Simulation summary

r²SCAN run on Sc4AlBiN2 (scandium aluminum bismuth nitride) [No. 38] finished: density of states N(E) averaged over approximately E_F ± 0.4 eV = 0.459 states/eV per atom
GGA-PBEsol run on BaRa3Te4 (barium radium telluride) [No. 221] finished: static dielectric constant ε_0 = 13.1
HSE06+D3(BJ) run on Hf2Zr2TaS10 (hafnium zirconium tantalum sulfide) [No. 164], neutral O interstitial defect, 45-atom cell, μ_i = μ_i(pure element) (remark: doubtful: it includes the strain energy of another functional's geometry) finished: formation energy = -0.70 eV
r²SCAN+SOC run on Ti2MoSb [P4/mmm], (110) surface, 4.8 Å film finished: density of states N(E) averaged over approximately E_F ± 0.2 eV = 1.094 states/eV per atom
r²SCAN run on HgSe (mercury selenide) [No. 31], (100) surface plane, 3.9 Å thick film finished: calculated bandgap energy = 1.21 eV [measured: bulk HgSe (F-43m): band gap 0.0 eV (zero-gap material)]
LDA run on C2N2NiS2 [No. 12], neutral vacant N site, 42-atom cell, μ_i = μ_i(pure element) (remark: doubtful: it includes the strain energy of another functional's geometry) finished: formation energy = 1.93 eV
rVV10 run on NaSrAs (sodium strontium arsenide) [No. 216] (remark: doubtful: it includes the strain energy of another functional's geometry) finished: ΔE_f = -0.87 eV per atom
r²SCAN run on BaLa2Co intermetallic [No. 164], (11-20) surface plane, 4.1 Å thick film finished: density of states N(E) averaged over approximately E_F ± 0.2 eV = 1.440 states/eV per atom
SCAN+rVV10 run on ScIn2N3 (scandium indium nitride) [No. 71], (010) surface plane, 4.6 Å thick film finished: E_vac − E_CBM = 3.47 eV
M06-SX run on α-CuInSe2 finished: calculated widest band gap in the vicinity of the Fermi level = 0.978 eV, calculated energy gap between occupied and unoccupied states = 0.978 eV [measured: band gap 1.0 eV]
HSE run on AsNi5Te2, Bi-on-As substitution in a sheet, substituted fraction x = 1/4 finished: work function φ = 4.56 eV
GGA-PBEsol run on TiCrAs (titanium chromium arsenide) [No. 189] finished: density of states N(E) averaged over approximately E_F ± 0.4 eV = 0.709 states/eV per atom
GGA-PBEsol run on Co3Ge2Si [No. 164] finished: mean atomic volume = 11.5 A^3/atom
r²SCAN run on RuFeCoGa intermetallic [No. 216], Pd-on-Co substitution, substituted fraction x = 1/8 finished: unit-cell edge length a = 5.868 Å, avg. dopant–NN distance (8 neighbors) = 2.598 Å, relative change in mean atomic volume = 1.162 %
r²SCAN+SOC run on YScInAl intermetallic [No. 216] (remark: doubtful) finished: mean carrier speed at the Fermi energy = 3.346 10⁵ m/s
HSE run on CsTlIn2I4 (cesium thallium indium iodide) [No. 10], K-on-Cs substitution, substituted fraction x = 1/4 finished: calculated widest band gap in the vicinity of the Fermi level = 2.743 eV, calculated energy gap between occupied and unoccupied states = 2.743 eV
MS0 run on Sc2HfRu3 intermetallic [No. 123] finished: density of states N(E) averaged over approximately E_F ± 0.4 eV = 0.610 states/eV per atom
GGA-PBEsol run on RbBeI3 (rubidium beryllium iodide) [No. 12], (001) surface plane, 12.0 Å thick film finished: calculated min. direct gap = 4.018 eV
r²SCAN run on Pb6Se5Te [No. 12], (010) surface plane, 19.6 Å thick film finished: surface energy γ = 0.40 J/m2
r²SCAN run on CaNiIn2 [Cmcm], (001) surface, 15.0 Å film finished: density of states N(E) averaged over approximately E_F ± 0.2 eV = 0.590 states/eV per atom
HSE run on BeZnTe2 (beryllium zinc telluride) [No. 26], (010) surface plane, 21.4 Å thick film finished: mean nearest-neighbor separation = 2.495 Å, film thickness (nucleus to nucleus) = 19.43 Å, minimum atomic pair distance r_min = 2.438 Å
MACE-MPA-0 (machine-learned potential) run on AsScTeY [No. 8] finished: ΔE_f = -1.41 eV per atom
PET-MAD-S 1.6 (machine-learned potential) run on LaPdGa2Si (lanthanum palladium gallium silicide) [No. 44], (100) surface plane, 8.4 Å thick film finished: surface energy γ = 1.11 J/m2
MS-B86bl run on Sr2CuSi (strontium copper silicide) [No. 160], (11-20) surface plane, 6.2 Å thick film (remark: doubtful: it includes the strain energy of another functional's geometry) finished: surface energy γ = 0.63 J/m2